At the r²SCAN ΔSCF on r²SCAN+rVV10 geometries level, a surface Hf atom (bonded to 6 O, and to Cl of the adsorbate; 2.0 Å below the adsorbate-free surface's top heavy atom) beside reacted SiMe3Cl (split into C3H9Si (on O) and Cl (on Hf)) on hydroxylated m-HfO2(-111) slab with 2.3 singly coordinated and 2.3 bridge-bonded OH groups per nm² of surface (areal coverage of 0.76 per square nanometer) (remark: its lab check passed, but had no case like this; other products may be lower; less sure for a transition metal in a compound) shows a hafnium 4f7/2 core-electron binding energy shift (ΔCEBE) from the same level in the substrate of 0.10 eV, an initial-state contribution to the Hf 4f7/2 core-level shift relative to the substrate peak of 0.08 eV and a final-state (screening) contribution to the Hf 4f7/2 binding energy shift from the substrate line of 0.02 eV.
According to PBEsol ΔSCF on r²SCAN+rVV10 geometries, a Hf atom (bonded to 4 Cl, and to 2 O of the surface) of intact adsorbed HfCl4 on SiO2(0001) (α-quartz, 9.7 geminal silanols/nm²) (areal coverage of 0.70 per square nanometer) (remark: not checked against measurements; less sure for a transition metal in a compound) has a ΔBE(Hf 4f7/2) vs. gas-phase HfCl4 (reference Hf bonded to 4 Cl) of -1.44 eV.